Calculated properties

Gd3CoNi (space group C2/m), (100) surface, ending in Ni over Gd; r2SCAN; tensile surface stress averaged over directions: 0.5 N/m
AgInSeS (010) (space group Cc), top layer Ag, then InSeS; r2SCAN+rVV10; tensile surface stress averaged over directions: 0.4 N/m
U2O2Te (103) (space group I4/mmm), top layer O, then U; r2SCAN; tensile surface stress averaged over directions: 1.2 N/m
YNi4As2 (100) (space group P42/mnm), top layer half a plane of Y, then Ni; r2SCAN; tensile surface stress averaged over directions: 0.5 N/m
MnFeCuGe2 (space group Pmma), (100) surface, ending in half a plane of FeGe2 over MnCu; r2SCAN; tensile surface stress averaged over directions: 0.4 N/m
Cu2As (100) (space group P4/nmm), top layer half a plane of Cu2As, then Cu2As; r2SCAN; tensile surface stress averaged over directions: -0.3 N/m
ScTiN2 (110) (space group P4/mmm), top layer ScTiN2, then ScTiN2; r2SCAN; tensile surface stress averaged over directions: 3.4 N/m
La3Rh4Sn13 (space group Pm-3n), (110) surface, ending in half a plane of Rh2Sn over 3 Sn; r2SCAN; tensile surface stress averaged over directions: 0.0 N/m
Ir2B3 (space group P63/mmc), (10-11) surface, ending in B over B and IrB; r2SCAN; tensile surface stress averaged over directions: 0.5 N/m
MgHf5N6 (001) (space group C2/m), top layer half a plane of MgHf2, then 3 N; r2SCAN; tensile surface stress averaged over directions: -0.9 N/m
V2B3 (010) (space group Cmcm), top layer V, then B; r2SCAN; tensile surface stress averaged over directions: 2.8 N/m
PbSe (space group P63mc), (10-10) surface, ending in Se over 2 Pb; r2SCAN+rVV10; tensile surface stress averaged over directions: 0.7 N/m
V3Te (space group Pm-3n), (111) surface, ending in half a plane of V over Te; r2SCAN; tensile surface stress averaged over directions: 2.1 N/m
SrCu2Si (10-14) (space group R-3m), top layer Cu, then SrSi; r2SCAN; tensile surface stress averaged over directions: 0.6 N/m
LaBiIn2Se4 (100) (space group P2/m), top layer half a plane of BiIn, then Se; r2SCAN+rVV10; tensile surface stress averaged over directions: 0.1 N/m
Nb4CoP (101) (space group P4/mcc), top layer 2 Nb, then CoP; r2SCAN; tensile surface stress averaged over directions: 3.0 N/m
ordered Hf0.5Ti0.5N (0001) (space group R-3m), top layer half a plane of Ti, then N; r2SCAN; tensile surface stress averaged over directions: -1.3 N/m
Nb2W3Mo2 (10-17) (space group R-3m), top layer Nb2W3Mo2, then Nb2W3Mo2; r2SCAN; tensile surface stress averaged over directions: 4.0 N/m
V2P (001) (space group Pnma), top layer V, then P; r2SCAN; tensile surface stress averaged over directions: 1.2 N/m
NiCuSb2 (0001) (space group P-3m1), top layer half a plane of Cu, then Sb; r2SCAN; tensile surface stress averaged over directions: 1.7 N/m
HoB2 (space group P6/mmm), (10-10) surface, ending in half a plane of Ho over B; r2SCAN; tensile surface stress averaged over directions: 1.8 N/m
TaH (space group Cccm), (111) surface, ending in H over 2 Ta; r2SCAN; tensile surface stress averaged over directions: 5.4 N/m
Sr8Mn2FeN8 (110) (space group C2/m), top layer Sr, then N; r2SCAN; tensile surface stress averaged over directions: 0.1 N/m
Cu2Te2O5Cl2 (110) (space group P-4), top layer O, then Cl; r2SCAN; tensile surface stress averaged over directions: 0.4 N/m